First-principles data

Compound, Symmetry, System, experimental value, Theory, Remark, Result
PtIrNi, P3m1, same cell size and shape as PtCoNi, -, r2SCAN meta-GGA, -, density of states within about 0.2 eV of the Fermi level 1.475 states/eV per atom
ReNi₇, Fm3̄m, -, -, DFT (PBEsol), -, density of states within about 0.2 eV of the Fermi level 1.527 states/eV per atom; spin polarisation near the Fermi level -25.03 %; largest spin moment on one atom 0.706 μB
MnFeS₂, P4̄m2, "biaxially strained by -1.5% in the (001) plane, cell otherwise fixed", -, DFT-LDA, not the ground state, density of states within about 0.2 eV of the Fermi level 1.100 states/eV per atom; mean Fermi velocity 2.122 10⁵ m/s; spin polarisation near the Fermi level -13.80 %; largest spin moment on one atom 0.169 μB
Zr₂VN₃, Immm, [100] axis strained uniaxially by -0.5%, -, r2SCAN meta-GGA, -, density of states within about 0.2 eV of the Fermi level 0.341 states/eV per atom; spin polarisation near the Fermi level 29.66 %; largest spin moment on one atom 1.918 μB
Sn2HgSeTe2, I4/mmm, -, -, GAM, -, density of states within about 0.2 eV of the Fermi level 0.122 states/eV per atom
Y₂Pt₃PdAl₂, P3m1, [0001] axis strained uniaxially by -1.5%, -, DFT (PBEsol), -, "density of states within about 0.2 eV of the Fermi level 0.532 states/eV per atom; energy relative to the unstrained cell 1.760 meV/atom; uniaxial stress, positive in tension -2.145 GPa"
IrCo6, R-3m, -, -, DFT (PBEsol), -, density of states within about 0.2 eV of the Fermi level 1.273 states/eV per atom; spin polarisation near the Fermi level -43.18 %; largest spin moment on one atom 1.721 μB
Ti₂Mo₂N₃, I4/mmm, -, -, SOGGA, -, density of states within about 0.2 eV of the Fermi level 0.378 states/eV per atom
Ru₇Ga₃, C2/m, -, -, r2SCAN meta-GGA, -, density of states within about 0.2 eV of the Fermi level 0.747 states/eV per atom
AgInTe2, P3m1, +0.8% biaxial strain in the (0001) plane, -, r2SCAN meta-GGA, -, density of states within about 0.2 eV of the Fermi level 0.126 states/eV per atom
HfZrSnTe₆, P3m1, "biaxially strained by +1.6% in the (112̄0) plane, cell otherwise fixed", -, HSE06 hybrid DFT, -, density of states within about 0.2 eV of the Fermi level 0.098 states/eV per atom
Ti5WCo4, P4/mmm, at 4 GPa, -, r2SCAN meta-GGA, -, density of states within about 0.2 eV of the Fermi level 0.959 states/eV per atom
BaCaTaNbO₆, F4̄3m, same cell size and shape as BaSrTaNbO₆, -, HISS+SOC, -, density of states within about 0.2 eV of the Fermi level 0.240 states/eV per atom
AgSnSb, P3m1, +0.5% biaxial strain in the (0001) plane, -, DFT (PBEsol), -, "density of states within about 0.2 eV of the Fermi level 0.461 states/eV per atom; mean Fermi velocity 9.604 10⁵ m/s; energy relative to the unstrained cell 0.127 meV/atom; mean in-plane stress, positive in tension 0.041 GPa"
ZrTiPd2, P4/mmm, -1.5% biaxial strain in the (001) plane, -, r2SCAN meta-GGA, -, "density of states within about 0.2 eV of the Fermi level 0.874 states/eV per atom; mean Fermi velocity 3.907 10⁵ m/s; energy relative to the unstrained cell 4.377 meV/atom; mean in-plane stress, positive in tension -2.617 GPa"
SrMnP, P4/nmm, at p = 1.5 GPa, -, DFT (PBEsol), -, density of states within about 0.2 eV of the Fermi level 0.627 states/eV per atom; spin polarisation near the Fermi level -35.45 %; largest spin moment on one atom 1.545 μB; magnetocrystalline anisotropy (positive for an easy axis) 0.101 meV/atom; magnetocrystalline anisotropy per volume (positive for an easy axis) 0.779 MJ/m³; orbital moment of the most magnetic element 0.022 μB
ε-Fe, -, "+3% strain along [11̄00], no Poisson relaxation", -, optB88-vdW, -, "density of states within about 0.2 eV of the Fermi level 1.330 states/eV per atom; mean Fermi velocity 3.384 10⁵ m/s; energy relative to the unstrained cell 14.33 meV/atom; uniaxial stress, positive in tension 14.39 GPa"
Pt₆In, R3̄, -, -, WC, -, density of states within about 0.2 eV of the Fermi level 0.852 states/eV per atom
Hf₃Co₃GeSi₂, P6̄, -, -, LDA (VWN), -, density of states within about 0.2 eV of the Fermi level 0.680 states/eV per atom
CoPt₅Cu₄, P4/mmm, -, -, HSE06 hybrid DFT, -, density of states within about 0.2 eV of the Fermi level 0.372 states/eV per atom; spin polarisation near the Fermi level -7.55 %; largest spin moment on one atom 2.490 μB
InBi, P4/nmm, "biaxially strained by +2.4% in the (110) plane, cell otherwise fixed", -, DFT (PBEsol), doubtful: it relaxed to a cell whose proportions differ from the given one's by over 8%, "density of states within about 0.2 eV of the Fermi level 0.281 states/eV per atom; mean Fermi velocity 6.333 10⁵ m/s; energy relative to the unstrained cell 9.002 meV/atom; mean in-plane stress, positive in tension 1.888 GPa"
LaRhAl₄Si₂, P4/mmm, -, -, vdW-DF3-opt1, -, density of states within about 0.2 eV of the Fermi level 0.303 states/eV per atom
MgMoN₂, R3̄m, same cell size and shape as MgTiN₂, -, HSE06 hybrid DFT, -, density of states within about 0.2 eV of the Fermi level 0.238 states/eV per atom; mean Fermi velocity 4.915 10⁵ m/s
In5N2Sb3, Imm2, -1.6% uniaxial strain along [010], -, MS1, -, density of states within about 0.2 eV of the Fermi level 0.231 states/eV per atom
Cu₂GeS₃, Imm2, (100) plane strained biaxially by +4.5%, -, optB88-vdW, -, density of states within about 0.2 eV of the Fermi level 0.066 states/eV per atom
NiRh₂Ti₃, P3̄m1, -, -, DFT (PBEsol), -, density of states within about 0.2 eV of the Fermi level 1.208 states/eV per atom
CoPt₃, Pm3̄m, [001] axis strained uniaxially by -1%, "CoPt3 (phase not stated): magnetic anisotropy constant = 0.38 MJ/m³ (uniaxial perpendicular Ku, polycrystalline MBE film grown on silica at 300 C); unstrained CoPt3 (L1_2 ordered, Pm-3m): ordered moment = 1.64 μB (for Co, bulk, chemically ordered, polarized neutron scattering)", DFT (PBEsol), -, density of states within about 0.2 eV of the Fermi level 1.365 states/eV per atom; mean Fermi velocity 3.374 10⁵ m/s; spin polarisation near the Fermi level -39.81 %; largest spin moment on one atom 1.899 μB; magnetocrystalline anisotropy (positive for an easy axis) -0.067 meV/atom; magnetocrystalline anisotropy per volume (positive for an easy axis) -0.763 MJ/m³
Zr₃Cu, Pm3̄m, -, -, DFT-LDA, -, density of states within about 0.2 eV of the Fermi level 1.270 states/eV per atom; mean Fermi velocity 2.870 10⁵ m/s
Pd₅Ag, C2/m, -, -, HSE06 hybrid DFT, -, density of states within about 0.2 eV of the Fermi level 1.121 states/eV per atom
Ag₇Ga, Pmmm, -, -, r2SCAN meta-GGA, -, density of states within about 0.2 eV of the Fermi level 0.269 states/eV per atom
W₂TiS₂Se₄, P3m1, "-3.6% strain along [112̄0], no Poisson relaxation", -, DFT-LDA, -, density of states within about 0.2 eV of the Fermi level 0.224 states/eV per atom
CoNiAs, P4/nmm, -, -, DFT-LDA, -, density of states within about 0.2 eV of the Fermi level 0.324 states/eV per atom